Calculated properties

The band of the bend of OH bonded to Hf (mixed with the Hf-O stretch of OH bonded to Hf; bend of OH bonded to Hf and Si; one mode per cell) at the reacting site after the step Hf-O-H* + SiCl4 → Hf-O-SiCl3* + HCl (earlier: HfCl4 binds at O-H and loses Cl as HCl, then H2O replaces the grafted group's Cl with OH, releasing HCl (three times)) on OH-terminated α-cristobalite SiO2(101) with 4.9 single Si-OH groups per nm² (1.6 nm² per periodic cell) was studied in PBEsol (remark: not checked against measurements; a dipole slope is far from the other methods'; the product may have lower forms; less sure, as it couples to atoms that were held; rough, from few k-points), where its infrared intensity (per cell, summed over both in-plane directions) equals 210 km/mol.
Within PBEsol, the band of the symmetric Si-H stretch of SiH2 bonded to Cl and Si (one mode per cell) at the reacting site after the step SiH2Cl2(g) → SiH2Cl* + Cl* (at the two atoms of one dimer (bare Si and bare Si)) on H/Si(001)-(2×1) (fully covered apart from the reacting sites) (2.4 nm² per periodic cell) (remark: not checked against measurements; the product may have lower forms; rough, from few k-points) is found to have an infrared intensity (per cell, summed over both in-plane directions) of 110 km/mol.
Within rev-vdW-DF2, the band of the Mo-O stretch of O bonded to Al and Mo (mixed with the bend of OH bonded to two Al; one mode per cell) at the reacting site after the step O-H* + MoCl5 → O-MoCl4* + HCl on hydroxylated α-Al2O3(0001) surface with 15.3 bridging OH groups per nm² (1.4 nm² per periodic cell) (remark: not checked against measurements; the product may have lower forms) is found to have an infrared intensity (per cell, field normal to the surface) of 110 km/mol.
Within r2SCAN+rVV10, the band of the umbrella of CH3 bonded to N (mixed with the antisymmetric deformation of CH3 bonded to N; 2 modes per cell) at the reacting site after the step SiMe3(NMe2) → SiMe3* + NMe2* on HfO2(-111) (monoclinic, clean surface) (1.3 nm² per periodic cell) (remark: not checked against measurements; the product may have lower forms) is found to have an infrared intensity (per cell, field normal to the surface) of 1.7 km/mol.
The band of the rock of CH3 bonded to C (mixed with the rock of CH3 bonded to N; the highest in wavenumber of 3 such; 3 modes per cell) at the reacting site after the step N-H* + Hf(NEtMe)4 → N-Hf(NEtMe)3* + HNEtMe on AlN(10-10), with one NH2 on each top Al and one H on each top N (0.9 nm² cell) was studied in PBEsol (remark: not checked against measurements; the product may have lower forms), where its infrared intensity (per cell, field normal to the surface) equals 3.7 km/mol.
Within r2SCAN+rVV10, the band of the N-C stretch of CH2 bonded to C and N (mixed with the rock of CH3 bonded to C; the 3rd highest in wavenumber of 3 such; one mode per cell) at the reacting site after the step Hf(NEtMe)4 → Hf(NEtMe)3* + NEtMe* on clean β-Si3N4(0001) surface (1.5 nm² per periodic cell) (remark: not checked against measurements; the product may have lower forms) is found to have an infrared intensity (per cell, field normal to the surface) of 3.4 km/mol.
The band of the antisymmetric N-H stretch of NH2 bonded to N and Ru (one mode per cell) at the reacting site after the step N2H4 → NHNH2* + H* (N2H4 dissociates at a bond to H) on bare Ru(0001) (1.0 nm² cell) was studied in rev-vdW-DF2 (remark: not checked against measurements; the product may have lower forms), where its infrared intensity (per cell, field normal to the surface) equals 0.0 km/mol.
Within rev-vdW-DF2, the band of the rock of CH3 bonded to N (the 2nd highest in wavenumber of 3 such; 3 modes per cell) at the reacting site after the step O-H* + Hf(NMe2)4 → O-Hf(NMe2)3* + HNMe2 on 2×1-reconstructed (100) face of germanium with each row consisting of identically oriented OH–Ge–Ge–H dimers (1.3 nm² per periodic cell) (remark: not checked against measurements; the product may have lower forms) is found to have an infrared intensity (per cell, field normal to the surface) of 3.0 km/mol.
Within PBEsol, the band of the O-H stretch of OH bonded to two Zr (the higher in wavenumber of 2 such; one mode per cell) at the reacting site after the step O-H* + HfCl4 → O-HfCl3* + HCl on hydroxylated monoclinic ZrO2(-111), with 4.5 bridging OH per nm² (1.3 nm² cell) (remark: not checked against measurements; the product may have lower forms; rough, from few k-points) is found to have an infrared intensity (per cell, summed over both in-plane directions) of 67 km/mol.